Computed values

ε-indium monoselenide, biaxially strained by -0.8% in the (0001) plane by PBE+D3(BJ) → frequency of the lowest Γ-point optical mode (negative values denote imaginary frequencies) 14.53 cm⁻¹
Ca1 Si2 Sn2 Zr1 in Imm2 by DFT (PBE) → mass per unit volume 4.929 g/cm³, mean nearest-neighbour distance 2.747 Å, cell length a 3.667 Å, b 3.825 Å, lattice parameter c 20.42 Å, average Sn-site bond length (first coordination sphere) 2.689 Å
Ge1 O6 Si1 Ti1 in P2, under uniaxial strain of -2.4% in the [001] direction by rigid-ion Morse (force field) → atomic volume 16.5 Å³ per atom
zinc-blende gallium bismuthide by DFT (PBE) (remark: without LO-TO splitting) → highest phonon wavenumber at q = 0 (without LO–TO splitting) 178 cm⁻¹